- orthorhombic BiTeCl in Pnma: r2SCAN+rVV10 lowest optical vibration 28 cm⁻¹, highest vibration at Γ, with the longitudinal shift 193 cm⁻¹